Computed values

a single Co adatom at an A step (with a square microfacet) of Al(111) / r²SCAN+rVV10 (remark: the adatom is metastable, as it's lower once it enters or rearranges the surface) / adsorption energy difference between the foot of the step and the terrace (step minus terrace, negative if the step is favored): -1.332 eV
rock-salt magnesium monoxide, P in an interstitial position, q = +3, defect density 1×10²⁰ cm⁻³, without phonon-carrier scattering / r²SCAN + T-matrix and Boltzmann transport (remark: this method missed its lab check on dopants that give free carriers; the defect's scattering is probably a little low) / lattice thermal conductivity κ$_{L}$ at room temperature with the defect modeled as a massless force-constant perturbation: 31.1 W/(m·K)
titanium disilicide in Fddd, diffusion of interstitial Br, in its equilibrium configuration Br kicks out a host Si atom and occupies its site / r²SCAN (remark: not checked against measurements; the small cell strains the saddle, raising its energy) / classical energy barrier to three-dimensional migration (no ZPE): 2.38 eV / ZPE-corrected migration barrier for 3D diffusion: 2.37 eV
V$_{3}$B$_{4}$ in Immm, r2SCAN-optimized geometry with lattice parameters a < b < c / HSE06 + Boltzmann transport with a constant mean free path (remark: the same calculation in r2SCAN missed its lab check) / apparent carrier density 1/(e·abs(⟨R$_{H}$⟩)) at 295 K: 4.22 ×10²² cm⁻³ / Hall-effect mobility at 295 K per nm of carrier mean free path: 1.50 cm2/V·s
interstitial H near the interface of amorphous HfO2 on amorphous Al2O3, 1.4 Å into the amorphous Al2O3 from interface 2, bonded to 1 O at charge +1, bonded to 2 Hf at charge -1 / r²SCAN (remark: one site in one model; the H stays a proton, with its electrons on the stack's own atoms; not converged with the cell's size; its depth differs with its charge; the same calculation in HSE06 missed its lab check) / disproportionation energy U_eff for 2 D^q → D^(q+1) + D^(q−1), q = 0: -2.68 eV
Zr$_{3}$Al in Pm$\bar{3}$m, 0.2 at.% Zr-rich / r²SCAN + transition-state theory with r²SCAN vibrations (remark: this method missed its lab check on diffusion in compounds; leaves out a mechanism that could be faster; a lower path may exist) / E$_{a}$ of the formula-unit net-transport diffusivity (not tracer) at 300 °C: 4.40 eV / log10 of the mass-transport (not tracer) diffusion coefficient of whole formula units in cm²/s at 100 °C: -55.2 / log10 of the mass-transport (not tracer) diffusion coefficient of whole formula units in cm²/s at 300 °C: -35.9 / log10 of the mass-transport (not tracer) diffusion coefficient of whole formula units in cm²/s at 400 °C: -30.1 / frequency factor D$_{0}$ for net diffusion of complete formula units, not tracer diffusion: 600 cm²/s / formula-unit diffusion activation volume for net mass transport, not tracer diffusion: 0.69 atomic volumes
gaseous GaMe3(OH2), name: aquatrimethylgallium / B2GP-PLYP-D3(BJ)//ωB97X-D3(BJ) (remark: not checked against measurements; the ion is at best metastable; a dipole-bound anion wouldn't show in this basis) / AEA (anion consists of loosely bound fragments): -0.18 eV
β-trisilicon tetranitride, N vacancy paired with Mg incorporated on the Si sublattice, 3-fold Si-coordinated N site, mean distance 1.73 Å, total magnetic moment 1 μB for q = 0 and 0 μB for q = -1 / r²SCAN (remark: one charge is never the lowest (negative U)) / ΔQ (0/-1): 2.76 amu^½ Å / largest atomic displacement between the 0 and -1 charge states: 0.34 angstrom